First-principles data

r2SCAN+rVV10 gives the (051) surface of scandium molybdenum cobalt germanide ScMo₂Co₃Ge₃ (space group Imm2) (non-spin-polarized) (remark: may be polar) a surface energy of 2.6 J/m2. HSE gives Tl2NiF6 (space group P42/mmc) a largest atomic moment of 1.76 μB, a magnetisation of 0.00 T and a lead of parallel spins over the best other order of -9 meV per magnetic atom. r²SCAN predicts that the vanadium palladium nitride V₂Pd₂N (space group R3̄m) has a calculated band gap of 0.0 eV. r²SCAN predicts that Au2RuMoO6 (space group P21/m) has a density of 6.92 g/cm³, an energy above competing phases of 119 meV/atom and a cohesive energy of 4.67 eV/atom. r²SCAN predicts that the (111) surface of Sr3Sc2O6 (space group Cmcm) has a surface energy of 0.8 J/m2. r²SCAN gives Au₃IrOF₄ (space group P1̄) a volume of 15 Å³/atom. HSE06 with spin-orbit coupling predicts that the radium lead telluride Ra₅Pb₂Te₄ (space group R3̄m) has an excess of the least direct gap over the band gap by HSE06 with spin-orbit coupling of 0.11 eV, a narrowing of HSE06's band gap by spin-orbit coupling of -0.48 eV and a band gap by HSE06 without spin-orbit coupling of 0.00 eV. r²SCAN gives intermetallic Mn₆RhAl (space group Amm2) a largest atomic moment of 3.78 μB, a magnetisation of 0.78 T, a size of the spin polarisation at Fermi level of 31 % and a lead of parallel spins over the best other order of -156 meV per magnetic atom. r²SCAN gives the (104) surface of silver gold selenide AgAuSe₂ (space group P4₂/mmc) a surface energy of 0.3 J/m2. r²SCAN predicts that the (110) surface of potassium nickel oxide KNi₆O₁₂ (space group I4/m) has a surface energy of 0.9 J/m2. r2SCAN+rVV10 predicts that the molybdenum phosphide Mo₅P₃ (space group Pmmn) has a volume of 15 Å³/atom. r²SCAN predicts that ordered Sn₀.₃₇₅Ge₀.₆₂₅ (space group Aem2) has a density of 5.48 g/cm³, an energy above competing phases of 33 meV/atom, a cohesive energy of 3.61 eV/atom and a states at Fermi level of 0.00 per eV per atom. r²SCAN predicts that the calcium indium phosphide Ca₅In₂P₆ (space group Pbam) has a net moment of 0.0 μB/atom. r²SCAN gives the (001) surface of calcium iron iridium silicide CaFeIrSi₂ (space group I4̄m2) a surface energy of 1.4 J/m2. rev-vdW-DF2 predicts that Pd₂SiS₄ (space group P4/nmm) has a density of 4.28 g/cm³ and an energy above competing phases of 58 meV/atom. HSE predicts that SrO2 (space group Immm) has a calculated band gap of 4.2 eV. r²SCAN predicts that Cr5S6 (space group C2/m) has a largest atomic moment of 3.29 μB, a magnetisation of 0.00 T, a size of the spin polarisation at Fermi level of 0.00 % and a lead of parallel spins over the best other order of -16 meV per magnetic atom. As measured, Cr5S6 (P-31c) has an ordered moment of 2.98 μB (for Cr, 4.2 K, Cr I site). As measured, Cr5S6 (ordered NiAs type, P-31c) has a saturation moment per atom of 0.05 μB (maximum value, in ferrimagnetic state above 158 K). r²SCAN predicts that the yttrium molybdenum nitride Y₂MoN₄ (space group Pnma) has a density of 5.11 g/cm³, an energy above competing phases of -82 meV/atom and a cohesive energy of 6.16 eV/atom. r²SCAN predicts that intermetallic LiRh₂Al (111) (space group Fm3̄m) has a surface energy of 2.0 J/m2. r2SCAN+rVV10 predicts that the lanthanum rhodium selenide LaRhSe (space group P6₃/mmc) has an energy of formation of -1.4 eV/atom. HSE gives MgSi₂P₂S₂ (space group Fdd2) a calculated band gap of 2.5 eV. r²SCAN predicts that intermetallic CuAuGa₂Al₂ (011̄8) (space group R3̄m) has a work function of 4.6 eV. GGA-PBEsol gives intermetallic Co₂Rh (012) (space group Pnma) a work function of 4.8 eV. rev-vdW-DF2 gives the lutetium palladium sulfide Lu₂Pd₃S₆ (space group Im3̄m) a net moment of 0.0 μB/atom.